Simulation summary

## VYOSe$_2$ (No. 12)
r²SCAN+D3(BJ) results
volume: 17.7 Å³/atom